Simulation summary

Calculations on an atomically thin sheet of WSTe [R3m, rhombohedral] (1 layer) with optB86b-vdW (remark: doubtful) yield a conduction band minimum below the vacuum level of 4.6 eV.